Relaxed structures from a DFT study of interstitial C at the coincidence interface of Al3Sc(111) with N-terminated wurtzite AlN(000-1)

They can include metastable forms and reference structures, such as a clean host or a free molecule. Learned potentials proposed many of the starting structures, and made any amorphous part.

A slab (Al133CN52Sc27, net moment 6.4 μB), relaxed in r2SCAN with the first 42 atoms held:
213
Lattice="11.5584 0 0 -5.7792 10.0099 0 0 0 37.7" pbc="T T F"
N 8.093 0.797 13.529
N -0.288 1.554 13.53
Al 9.463 2.091 13.466
N 9.018 3.924 13.533
N 5.02 0.044 13.587
N 2.839 2.342 13.647
N 5.932 3.157 13.574
N 0.586 4.606 13.583
N 3.678 5.422 13.57
N 6.767 6.238 13.65
N -1.651 6.96 13.588
N 1.432 7.695 13.643
N 4.521 8.515 13.576
N -3.883 9.276 13.588
Al 3.24 0.523 14.183
Al 6.345 1.363 14.18
Al 1.031 2.829 14.208
Al 4.173 3.673 14.19
Al 7.252 4.425 14.202
Al -1.172 5.153 14.186
Al 1.919 5.875 14.188
Al 4.947 6.727 14.184
Al -3.413 7.491 14.183
Al -0.34 8.261 14.179
Al 2.761 9.023 14.195
Al 5.872 9.765 14.184
Al -2.12 7.066 16.731
Al -3.563 9.593 16.725
Al -0.656 9.577 16.728
Al 6.552 2.018 16.8
Al 0.74 2.106 16.828
Sc 3.612 2.074 16.824
Al 5.075 4.538 16.765
Al 7.989 4.525 16.83
Al -0.712 4.599 16.801
Al 2.209 4.629 16.763
Sc 6.587 7.032 16.822
Sc 0.801 7.121 16.827
Al 3.72 7.064 16.758
Al 2.271 9.589 16.826
Al 5.16 9.605 16.795
Sc 9.444 2.069 16.915
N 3.24 0.551 6.542
N 4.124 3.631 6.534
N 1.892 5.927 6.54
N 5.008 6.716 6.501
N -3.433 7.481 6.542
N -0.328 8.248 6.52
N 6.351 1.312 6.554
N 0.997 2.846 6.591
N 7.237 4.399 6.554
N -1.214 5.17 6.566
N 2.786 9.017 6.56
N 5.895 9.795 6.616
Al 5.07 0.016 6.836
N 9.461 2.09 6.815
Al 0.518 4.604 6.85
Al -1.601 6.952 6.843
Al 4.616 8.488 6.845
Al 8.087 0.833 6.874
Al -0.296 1.562 6.86
Al 2.733 2.362 6.864
Al 5.918 3.054 6.857
Al 9.06 3.909 6.875
Al 3.72 5.473 6.853
Al 6.728 6.217 6.851
Al 1.393 7.744 6.859
Al -3.929 9.295 6.878
N 4.981 0.037 8.81
Al 9.452 2.083 8.833
N 2.843 2.329 8.799
N 5.895 3.166 8.798
N 0.59 4.684 8.816
N 3.657 5.402 8.8
N 6.806 6.215 8.793
N -1.682 6.985 8.814
N 1.465 7.715 8.797
N 4.523 8.494 8.816
N -3.842 9.263 8.815
N 8.104 0.757 8.889
N 8.976 3.917 8.889
N -0.308 1.581 8.967
Al 6.318 1.326 9.183
Al 1.042 2.874 9.185
Al -1.202 5.192 9.195
Al 5 6.709 9.203
Al -0.334 8.254 9.205
Al 5.893 9.766 9.172
Al 3.244 0.541 9.296
Al 4.125 3.63 9.287
Al 7.218 4.434 9.29
Al 1.899 5.936 9.291
Al -3.424 7.479 9.295
Al 2.779 8.988 9.296
N 6.309 1.343 11.149
N 3.227 0.55 11.218
N 1.07 2.87 11.162
N 4.128 3.632 11.204
N 7.208 4.443 11.202
N -1.182 5.19 11.159
N 1.904 5.94 11.21
N 5.007 6.704 11.169
N -3.436 7.474 11.218
N -0.318 8.253 11.18
N 2.762 8.981 11.21
N 5.908 9.738 11.151
Al 8.073 0.78 11.544
Al -0.274 1.557 11.458
N 9.448 2.096 11.456
Al 5.014 0.041 11.64
Al 9.009 3.948 11.551
Al 0.578 4.636 11.643
Al -1.644 6.965 11.643
Al 4.556 8.501 11.639
Al 2.809 2.349 11.678
Al 5.908 3.131 11.657
Al 3.682 5.429 11.652
Al 6.768 6.224 11.681
Al 1.436 7.714 11.678
Al -3.891 9.273 11.657
Al 0.766 5.408 19.149
Sc 0.805 0.429 19.224
Al 3.675 0.388 19.168
Sc 6.567 0.367 19.218
Al 9.471 0.386 19.205
Al -0.662 2.931 19.206
Al 2.207 2.932 19.17
Al 5.118 2.893 19.155
Al 7.975 2.896 19.206
Sc -2.148 5.418 19.222
Sc 3.669 5.409 19.22
Al 6.542 5.381 19.173
Al -3.548 7.926 19.169
Al -0.684 7.912 19.166
Al 2.256 7.91 19.17
Al 5.12 7.924 19.151
Sc 0.783 3.751 21.55
Al -0.668 6.245 21.544
Al -0.652 1.239 21.576
Al 2.225 1.243 21.559
Al 5.115 1.232 21.555
Al 8.006 1.233 21.57
Al -2.114 3.744 21.57
Al 3.667 3.741 21.554
Sc 6.548 3.731 21.562
Al -3.562 6.241 21.557
Al 2.235 6.241 21.551
Al 5.117 6.239 21.556
Sc -2.106 8.747 21.551
Al 0.785 8.742 21.55
Sc 3.677 8.74 21.556
Al -4.994 8.751 21.561
Al 0.777 2.069 23.933
Sc 3.672 2.074 23.926
Al 6.561 2.083 23.948
Al -0.66 4.568 23.915
Al 2.23 4.568 23.915
Al 5.109 4.575 23.914
Al 7.996 4.569 23.926
Al -2.108 7.074 23.9
Sc 0.784 7.074 23.9
Al 3.678 7.069 23.909
Sc 6.561 7.072 23.935
Al -3.563 9.587 23.91
Al -0.663 9.586 23.92
Al 2.228 9.585 23.928
Al 5.118 9.583 23.925
Sc 9.446 2.078 23.955
Sc -2.082 5.4 26.227
Sc 0.773 0.399 26.3
Al 3.666 0.39 26.289
Sc 6.571 0.413 26.261
Al 9.452 0.418 26.329
Al -0.667 2.895 26.329
Al 2.24 2.884 26.319
Al 5.139 2.928 26.317
Al 0.8 5.389 26.262
Sc 3.665 5.4 26.264
Al 6.562 5.37 26.309
Al -3.521 7.94 26.261
Al -0.664 7.918 26.255
Al 2.234 7.903 26.259
Al 5.119 7.904 26.303
Al 8.004 2.928 26.399
Al 5.019 1.294 28.518
Al -0.589 6.237 28.52
Al -3.545 6.275 28.451
Al 0.796 8.621 28.488
Sc 0.782 3.721 28.649
Al 2.25 6.214 28.649
Al 5.049 6.22 28.638
Al 2.182 1.178 28.723
Al 8.12 1.332 28.701
Al 3.665 3.759 28.719
Al -4.973 8.686 28.665
Sc 3.63 8.747 28.653
Sc -2.037 8.74 28.774
Al -0.684 1.213 28.869
Sc 6.591 3.786 28.982
Al -2.124 3.86 29.046
C 8.079 5.061 30.076
Al 6.4 0.276 30.529
Al -1.998 6.179 30.817
Sc 6.742 6.671 30.87
Sc 0.729 7.087 30.91
Sc 3.809 1.928 30.982
Al 3.738 6.988 31.008
Al 5.258 9.354 30.959
Al 0.816 1.904 31.145
Al 2.303 4.591 31.092
Al -3.679 9.503 31.139
Al 4.866 4.572 31.221
Al -0.241 4.327 31.412

A slab (Al133CN52Sc27, net moment 2.4 μB), relaxed in r2SCAN with the first 42 atoms held:
213
Lattice="11.5584 0 0 -5.7792 10.0099 0 0 0 37.7" pbc="T T F"
N 8.093 0.797 13.529
N -0.288 1.554 13.53
Al 9.463 2.091 13.466
N 9.018 3.924 13.533
N 5.02 0.044 13.587
N 2.839 2.342 13.647
N 5.932 3.157 13.574
N 0.586 4.606 13.583
N 3.678 5.422 13.57
N 6.767 6.238 13.65
N -1.651 6.96 13.588
N 1.432 7.695 13.643
N 4.521 8.515 13.576
N -3.883 9.276 13.588
Al 3.24 0.523 14.183
Al 6.345 1.363 14.18
Al 1.031 2.829 14.208
Al 4.173 3.673 14.19
Al 7.252 4.425 14.202
Al -1.172 5.153 14.186
Al 1.919 5.875 14.188
Al 4.947 6.727 14.184
Al -3.413 7.491 14.183
Al -0.34 8.261 14.179
Al 2.761 9.023 14.195
Al 5.872 9.765 14.184
Al -2.12 7.066 16.731
Al -3.563 9.593 16.725
Al -0.656 9.577 16.728
Al 6.552 2.018 16.8
Al 0.74 2.106 16.828
Sc 3.612 2.074 16.824
Al 5.075 4.538 16.765
Al 7.989 4.525 16.83
Al -0.712 4.599 16.801
Al 2.209 4.629 16.763
Sc 6.587 7.032 16.822
Sc 0.801 7.121 16.827
Al 3.72 7.064 16.758
Al 2.271 9.589 16.826
Al 5.16 9.605 16.795
Sc 9.444 2.069 16.915
C 0.987 9.627 6.167
N 0.011 8.673 6.255
N 2.304 9.242 6.274
N 6.428 1.005 6.39
N 3.14 0.561 6.505
N 4.165 3.569 6.52
N 1.926 5.889 6.521
N 5.01 6.668 6.499
N -3.482 7.484 6.528
N 1.008 2.872 6.588
N 7.272 4.356 6.61
N -1.195 5.181 6.573
N 5.882 9.808 6.576
Al 5.98 3.105 6.827
Al 3.682 5.442 6.835
Al 6.77 6.153 6.814
Al -3.911 9.284 6.829
Al 4.793 0.102 6.936
Al -0.298 1.538 6.937
N 9.529 2.157 6.871
Al 2.782 2.292 6.875
Al 9.044 3.939 6.897
Al 0.56 4.708 6.856
Al -1.842 6.819 6.884
Al 1.493 7.593 6.857
Al 4.798 8.415 6.869
Al 8.247 0.935 7.003
N 5.879 3.036 8.745
N 4.99 0.026 8.825
N 2.798 2.361 8.812
N 0.593 4.622 8.826
N 3.705 5.37 8.81
N 6.786 6.214 8.817
N -1.624 7.026 8.763
N 1.441 7.732 8.77
N 4.493 8.496 8.755
N -3.884 9.26 8.843
N 8.116 0.792 8.908
N -0.255 1.585 8.943
Al 9.502 2.13 9
N 9.022 3.932 8.992
Al 7.208 4.408 9.157
Al -1.167 5.203 9.207
Al 1.922 5.912 9.199
Al 5.006 6.69 9.204
Al -3.44 7.484 9.232
Al 5.896 9.757 9.202
Al 3.196 0.541 9.25
Al 6.317 1.291 9.298
Al 1.054 2.876 9.319
Al 4.133 3.605 9.287
Al -0.312 8.261 9.291
Al 2.762 8.985 9.293
N 3.225 0.55 11.202
N 6.314 1.326 11.196
N 1.068 2.861 11.227
N 4.139 3.617 11.204
N 7.187 4.421 11.151
N -1.163 5.213 11.166
N 1.91 5.935 11.17
N 5.001 6.715 11.17
N -3.42 7.463 11.193
N -0.315 8.253 11.209
N 2.762 8.975 11.199
N 5.892 9.734 11.163
N 9.464 2.08 11.41
Al -0.254 1.539 11.546
Al 9.002 3.954 11.459
Al 8.08 0.764 11.573
Al 3.683 5.425 11.632
Al 6.773 6.208 11.63
Al -3.887 9.256 11.63
Al 4.997 0.037 11.663
Al 2.825 2.34 11.692
Al 5.915 3.135 11.668
Al 0.585 4.652 11.653
Al -1.651 6.965 11.663
Al 1.444 7.695 11.681
Al 4.552 8.49 11.657
Sc 0.806 0.428 19.222
Al 3.676 0.388 19.168
Sc 6.567 0.367 19.219
Al 9.471 0.384 19.202
Al -0.662 2.931 19.205
Al 2.207 2.933 19.17
Al 5.119 2.895 19.151
Al 7.976 2.896 19.205
Sc -2.147 5.418 19.225
Al 0.766 5.408 19.151
Sc 3.67 5.409 19.224
Al 6.544 5.38 19.173
Al -3.547 7.925 19.171
Al -0.683 7.911 19.166
Al 2.255 7.908 19.17
Al 5.122 7.923 19.151
Al 5.113 1.232 21.55
Sc 0.782 3.752 21.55
Sc -2.106 8.744 21.549
Al -0.653 1.238 21.568
Al 2.225 1.241 21.558
Al 8.005 1.232 21.564
Al -2.115 3.747 21.57
Al 3.666 3.744 21.557
Sc 6.548 3.732 21.557
Al -3.56 6.24 21.564
Al -0.671 6.243 21.554
Al 2.234 6.24 21.557
Al 5.117 6.239 21.563
Al -4.993 8.747 21.56
Al 0.784 8.739 21.552
Sc 3.677 8.739 21.551
Al 0.78 2.071 23.921
Sc 3.671 2.074 23.915
Al 6.564 2.08 23.931
Sc 9.452 2.073 23.934
Al -0.664 4.571 23.931
Al 2.23 4.576 23.922
Al 5.114 4.577 23.923
Al 8.003 4.571 23.93
Al -2.111 7.07 23.918
Sc 0.784 7.076 23.912
Al 3.679 7.069 23.916
Sc 6.564 7.073 23.942
Al -3.557 9.577 23.91
Al -0.659 9.583 23.912
Al 2.231 9.582 23.923
Al 5.12 9.58 23.919
Sc 0.781 0.395 26.278
Al 3.665 0.386 26.254
Sc 6.569 0.418 26.253
Al 9.463 0.416 26.311
Al -0.681 2.895 26.318
Al 2.234 2.893 26.289
Al 5.126 2.93 26.283
Al 8.002 2.916 26.326
Sc -2.106 5.402 26.288
Al 0.786 5.419 26.278
Sc 3.675 5.413 26.297
Al 6.568 5.381 26.317
Al -3.541 7.906 26.307
Al -0.671 7.915 26.257
Al 2.243 7.915 26.265
Al 5.121 7.911 26.305
Al 4.998 1.309 28.487
Al 0.79 8.653 28.481
Sc 0.795 3.744 28.6
Al -0.645 6.255 28.639
Al 2.194 1.215 28.687
Al 8.142 1.333 28.684
Al 3.662 3.787 28.709
Al -3.539 6.205 28.68
Al 2.246 6.24 28.684
Al 5.109 6.224 28.693
Al -4.975 8.746 28.669
Sc 3.659 8.747 28.654
Sc -2.056 8.77 28.683
Al -0.659 1.233 28.785
Al -2.08 3.737 28.8
Sc 6.536 3.711 28.788
Al 6.391 0.341 30.502
Sc 3.807 1.999 30.959
Al -0.468 4.675 31.025
Al -2.127 6.825 30.953
Al 3.698 7.024 31.029
Sc 6.578 6.995 31.009
Sc 0.782 7.275 30.951
Al 5.254 9.571 30.977
Al 0.847 2.033 31.054
Al 4.91 4.647 31.139
Al -3.65 9.583 31.084
Al 2.224 4.589 31.156

A slab (Al133N52Sc27, net moment 6.4 μB), relaxed in r2SCAN with the first 42 atoms held:
212
Lattice="11.5584 0 0 -5.7792 10.0099 0 0 0 37.7" pbc="T T F"
N 8.093 0.797 13.529
N -0.288 1.554 13.53
Al 9.463 2.091 13.466
N 9.018 3.924 13.533
N 5.02 0.044 13.587
N 2.839 2.342 13.647
N 5.932 3.157 13.574
N 0.586 4.606 13.583
N 3.678 5.422 13.57
N 6.767 6.238 13.65
N -1.651 6.96 13.588
N 1.432 7.695 13.643
N 4.521 8.515 13.576
N -3.883 9.276 13.588
Al 3.24 0.523 14.183
Al 6.345 1.363 14.18
Al 1.031 2.829 14.208
Al 4.173 3.673 14.19
Al 7.252 4.425 14.202
Al -1.172 5.153 14.186
Al 1.919 5.875 14.188
Al 4.947 6.727 14.184
Al -3.413 7.491 14.183
Al -0.34 8.261 14.179
Al 2.761 9.023 14.195
Al 5.872 9.765 14.184
Al -2.12 7.066 16.731
Al -3.563 9.593 16.725
Al -0.656 9.577 16.728
Al 6.552 2.018 16.8
Al 0.74 2.106 16.828
Sc 3.612 2.074 16.824
Al 5.075 4.538 16.765
Al 7.989 4.525 16.83
Al -0.712 4.599 16.801
Al 2.209 4.629 16.763
Sc 6.587 7.032 16.822
Sc 0.801 7.121 16.827
Al 3.72 7.064 16.758
Al 2.271 9.589 16.826
Al 5.16 9.605 16.795
Sc 9.444 2.069 16.915
N 3.241 0.543 6.519
N 4.141 3.627 6.54
N 1.9 5.931 6.501
N 5.013 6.708 6.534
N -3.435 7.482 6.542
N -0.322 8.248 6.543
N 6.349 1.316 6.572
N 1.018 2.856 6.557
N 7.257 4.393 6.592
N -1.21 5.16 6.61
N 2.792 9.02 6.556
N -5.65 9.796 6.552
Al 5 0.089 6.843
N 9.459 2.091 6.814
Al 0.561 4.705 6.843
Al -3.887 9.334 6.835
Al 8.084 0.834 6.876
Al -0.324 1.529 6.873
Al 2.816 2.286 6.857
Al 5.973 3.099 6.851
Al 9.016 3.914 6.86
Al 3.62 5.438 6.853
Al 6.807 6.138 6.864
Al -1.644 6.911 6.878
Al 1.472 7.671 6.852
Al 4.617 8.55 6.858
N 5.01 0.002 8.814
Al 9.471 2.087 8.833
N 2.806 2.363 8.795
N 5.868 3.123 8.818
N 0.602 4.622 8.814
N 3.713 5.418 8.8
N 6.781 6.25 8.8
N -1.661 7.001 8.815
N 1.435 7.739 8.794
N 4.532 8.474 8.798
N -3.861 9.247 8.81
N 8.121 0.757 8.891
N -0.265 1.581 8.887
N 9.006 3.896 8.965
Al 3.239 0.535 9.206
Al 6.324 1.315 9.19
Al 7.211 4.418 9.185
Al -1.184 5.172 9.176
Al 1.909 5.927 9.203
Al 5.913 9.761 9.184
Al 1.047 2.865 9.295
Al 4.129 3.629 9.291
Al 5.013 6.71 9.289
Al -3.429 7.49 9.296
Al -0.325 8.256 9.295
Al 2.772 8.986 9.29
N 5.904 9.744 11.149
N 3.231 0.551 11.18
N 6.317 1.333 11.156
N 1.062 2.854 11.208
N 4.122 3.631 11.208
N 7.201 4.444 11.163
N -1.167 5.199 11.154
N 1.909 5.935 11.168
N 5.009 6.71 11.206
N -3.429 7.47 11.219
N -0.316 8.249 11.217
N 2.769 8.973 11.203
Al 8.078 0.773 11.546
Al -0.267 1.544 11.546
N 9.464 2.078 11.456
Al 9.009 3.936 11.462
Al 5.011 0.046 11.641
Al 5.915 3.134 11.637
Al 0.581 4.645 11.644
Al -3.879 9.274 11.642
Al 2.821 2.337 11.681
Al 3.675 5.424 11.652
Al 6.78 6.209 11.679
Al -1.644 6.955 11.657
Al 1.445 7.701 11.677
Al 4.556 8.505 11.657
Sc 0.806 0.428 19.222
Al 3.676 0.388 19.168
Sc 6.568 0.367 19.22
Al 9.471 0.383 19.202
Al -0.662 2.932 19.205
Al 2.207 2.934 19.17
Al 5.119 2.895 19.151
Al 7.976 2.896 19.205
Sc -2.147 5.418 19.225
Al 0.766 5.408 19.151
Sc 3.67 5.41 19.225
Al 6.544 5.381 19.173
Al -3.547 7.925 19.17
Al -0.683 7.911 19.167
Al 2.255 7.909 19.17
Al 5.122 7.923 19.151
Al 5.113 1.232 21.55
Sc -2.106 8.744 21.55
Al -0.653 1.238 21.568
Al 2.225 1.242 21.558
Al 8.005 1.232 21.564
Al -2.115 3.747 21.57
Al 3.667 3.744 21.557
Sc 6.548 3.732 21.558
Sc 0.782 3.752 21.55
Al -3.56 6.24 21.564
Al -0.671 6.244 21.554
Al 2.234 6.241 21.558
Al 5.118 6.239 21.563
Al -4.993 8.747 21.56
Al 0.785 8.739 21.552
Sc 3.677 8.739 21.552
Al 0.78 2.071 23.921
Sc 3.671 2.074 23.916
Al 6.564 2.081 23.932
Sc 9.452 2.074 23.934
Al -0.664 4.571 23.931
Al 2.23 4.577 23.922
Al 5.114 4.577 23.923
Al 8.003 4.571 23.93
Al -2.111 7.071 23.918
Sc 0.784 7.076 23.912
Al 3.68 7.07 23.916
Sc 6.564 7.073 23.943
Al -3.557 9.578 23.91
Al -0.659 9.583 23.913
Al 2.231 9.582 23.923
Al 5.12 9.58 23.919
Sc 0.781 0.395 26.278
Al 3.666 0.386 26.255
Sc 6.569 0.418 26.254
Al 9.463 0.417 26.311
Al -0.68 2.895 26.319
Al 2.235 2.894 26.289
Al 5.126 2.93 26.283
Al 8.002 2.916 26.326
Sc -2.106 5.402 26.288
Al 0.787 5.419 26.278
Sc 3.675 5.413 26.298
Al 6.568 5.382 26.317
Al -3.541 7.906 26.308
Al -0.671 7.915 26.257
Al 2.243 7.915 26.265
Al 5.121 7.911 26.305
Al 4.998 1.309 28.487
Al 0.79 8.653 28.481
Sc 0.795 3.745 28.6
Al -0.645 6.255 28.64
Al 2.194 1.215 28.687
Al 8.142 1.334 28.684
Al 3.662 3.787 28.709
Al -3.539 6.205 28.681
Al 2.247 6.241 28.684
Al 5.109 6.224 28.694
Al -4.975 8.747 28.669
Sc 3.659 8.747 28.655
Sc -2.055 8.77 28.684
Al -0.659 1.233 28.786
Al -2.08 3.737 28.8
Sc 6.536 3.711 28.788
Al 6.392 0.341 30.502
Sc 3.808 2 30.959
Al -0.468 4.675 31.026
Al -2.127 6.825 30.953
Al 3.699 7.025 31.029
Sc 6.578 6.995 31.009
Sc 0.783 7.275 30.951
Al 5.254 9.571 30.977
Al 0.847 2.034 31.054
Al 4.91 4.648 31.139
Al -3.65 9.583 31.084
Al 2.225 4.589 31.156

A slab (Al133CN52Sc27, net moment 4.1 μB), relaxed in r2SCAN with the first 42 atoms held:
213
Lattice="11.5584 0 0 -5.7792 10.0099 0 0 0 37.7" pbc="T T F"
N 8.093 0.797 13.529
N -0.288 1.554 13.53
Al 9.463 2.091 13.466
N 9.018 3.924 13.533
N 5.02 0.044 13.587
N 2.839 2.342 13.647
N 5.932 3.157 13.574
N 0.586 4.606 13.583
N 3.678 5.422 13.57
N 6.767 6.238 13.65
N -1.651 6.96 13.588
N 1.432 7.695 13.643
N 4.521 8.515 13.576
N -3.883 9.276 13.588
Al 3.24 0.523 14.183
Al 6.345 1.363 14.18
Al 1.031 2.829 14.208
Al 4.173 3.673 14.19
Al 7.252 4.425 14.202
Al -1.172 5.153 14.186
Al 1.919 5.875 14.188
Al 4.947 6.727 14.184
Al -3.413 7.491 14.183
Al -0.34 8.261 14.179
Al 2.761 9.023 14.195
Al 5.872 9.765 14.184
Al -2.12 7.066 16.731
Al -3.563 9.593 16.725
Al -0.656 9.577 16.728
Al 6.552 2.018 16.8
Al 0.74 2.106 16.828
Sc 3.612 2.074 16.824
Al 5.075 4.538 16.765
Al 7.989 4.525 16.83
Al -0.712 4.599 16.801
Al 2.209 4.629 16.763
Sc 6.587 7.032 16.822
Sc 0.801 7.121 16.827
Al 3.72 7.064 16.758
Al 2.271 9.589 16.826
Al 5.16 9.605 16.795
Sc 9.444 2.069 16.915
C 3.653 3.259 5.518
N 4.448 3.9 6.106
N 3.22 0.451 6.503
N 1.905 5.938 6.485
N 5.053 6.776 6.511
N -0.32 8.259 6.549
N 6.348 1.312 6.552
N 7.319 4.437 6.555
N -1.179 5.182 6.589
N -3.436 7.464 6.562
N 2.795 9.013 6.587
N 0.9 2.844 6.73
Al 4.993 0.094 6.85
Al 2.515 2.067 6.846
Al 6.757 6.164 6.85
N -5.655 9.826 6.786
Al 8.071 0.812 6.923
Al -0.374 1.565 6.941
N 9.421 2.09 6.883
Al 6.176 3.086 6.877
Al 9.018 3.909 6.923
Al 0.629 4.658 6.872
Al 3.657 5.695 6.865
Al -1.653 6.97 6.906
Al 1.459 7.674 6.861
Al 4.627 8.517 6.892
Al -3.898 9.275 6.9
N 2.848 2.342 8.726
N 5.007 0.001 8.817
N 5.878 3.146 8.771
N 0.549 4.708 8.832
N 3.688 5.39 8.762
N 6.8 6.245 8.82
N -1.654 6.98 8.823
N 1.429 7.747 8.802
N 4.486 8.474 8.849
N 8.085 0.763 8.927
Al 9.424 2.098 8.924
N 9.022 3.946 8.935
N -3.842 9.232 8.858
N -0.342 1.582 9.101
Al 1.038 2.895 9.125
Al 5.893 9.74 9.122
Al 3.246 0.534 9.233
Al 6.3 1.323 9.208
Al 7.216 4.447 9.219
Al 1.903 5.944 9.225
Al 5.009 6.702 9.234
Al 4.122 3.619 9.277
Al -1.188 5.195 9.312
Al -3.432 7.476 9.322
Al -0.322 8.26 9.303
Al 2.756 8.994 9.32
N 1.08 2.885 11.137
N 5.903 9.721 11.143
N 3.226 0.557 11.19
N 6.294 1.344 11.162
N 4.122 3.63 11.192
N 7.199 4.439 11.174
N -1.179 5.202 11.215
N 1.91 5.944 11.178
N 5.001 6.7 11.186
N -3.425 7.466 11.237
N -0.324 8.252 11.222
N 2.752 8.981 11.227
Al -0.291 1.561 11.272
N 9.426 2.101 11.438
Al 8.059 0.779 11.55
Al 8.992 3.951 11.549
Al 4.998 0.051 11.648
Al 5.903 3.138 11.649
Al 0.595 4.634 11.643
Al 3.677 5.425 11.648
Al 4.556 8.503 11.637
Al -3.897 9.28 11.634
Al 2.8 2.347 11.667
Al 6.767 6.216 11.67
Al -1.65 6.969 11.684
Al 1.441 7.705 11.688
Sc 0.804 0.43 19.223
Al 3.675 0.388 19.169
Sc 6.567 0.367 19.22
Al 9.47 0.384 19.204
Al -0.663 2.932 19.207
Al 2.206 2.934 19.172
Al 5.118 2.895 19.152
Al 7.974 2.897 19.206
Sc -2.149 5.419 19.226
Al 0.765 5.407 19.151
Sc 3.669 5.409 19.227
Al 6.542 5.381 19.173
Al -3.548 7.926 19.17
Al -0.684 7.912 19.167
Al 2.255 7.909 19.17
Al 5.12 7.925 19.151
Al -0.655 1.239 21.568
Al 2.224 1.242 21.558
Al 5.112 1.232 21.55
Al 8.004 1.233 21.565
Al -2.116 3.748 21.571
Al 3.665 3.745 21.558
Sc 6.546 3.733 21.558
Sc 0.781 3.753 21.553
Al -3.561 6.241 21.565
Al -0.672 6.244 21.555
Al 2.233 6.241 21.559
Al 5.116 6.24 21.564
Al -4.995 8.748 21.56
Sc -2.108 8.744 21.55
Al 0.783 8.74 21.553
Sc 3.676 8.739 21.554
Al 0.778 2.072 23.922
Sc 3.67 2.074 23.916
Al 6.563 2.082 23.933
Sc 9.451 2.074 23.934
Al -0.666 4.571 23.932
Al 2.228 4.577 23.923
Al 5.113 4.578 23.924
Al 8.002 4.572 23.931
Al -2.112 7.071 23.919
Sc 0.783 7.077 23.913
Al 3.678 7.07 23.917
Sc 6.562 7.074 23.943
Al -3.558 9.578 23.911
Al -0.661 9.584 23.913
Al 2.229 9.583 23.924
Al 5.118 9.581 23.92
Sc 0.779 0.395 26.279
Al 3.664 0.386 26.255
Sc 6.568 0.419 26.255
Al 9.461 0.417 26.312
Al -0.682 2.895 26.319
Al 2.233 2.894 26.29
Al 5.124 2.931 26.284
Al 8.001 2.917 26.328
Sc -2.107 5.403 26.289
Al 0.785 5.419 26.28
Sc 3.674 5.414 26.299
Al 6.567 5.382 26.318
Al -3.542 7.906 26.308
Al -0.672 7.915 26.258
Al 2.242 7.915 26.266
Al 5.12 7.912 26.306
Al 4.996 1.31 28.488
Al 0.789 8.654 28.482
Sc 0.793 3.745 28.601
Al -0.647 6.255 28.64
Al 2.192 1.215 28.688
Al 8.14 1.334 28.686
Al 3.66 3.787 28.71
Al -3.54 6.205 28.682
Al 2.245 6.241 28.686
Al 5.108 6.225 28.695
Al -4.977 8.747 28.67
Sc 3.658 8.747 28.656
Sc -2.057 8.771 28.685
Al -0.661 1.234 28.787
Al -2.081 3.737 28.799
Sc 6.535 3.712 28.789
Al 6.389 0.341 30.503
Sc 3.805 2 30.96
Al -0.471 4.675 31.026
Al -2.129 6.826 30.954
Al 3.697 7.026 31.03
Sc 6.577 6.995 31.01
Sc 0.781 7.275 30.952
Al 5.253 9.57 30.978
Al 0.845 2.033 31.055
Al 4.908 4.648 31.14
Al -3.651 9.583 31.085
Al 2.223 4.59 31.157
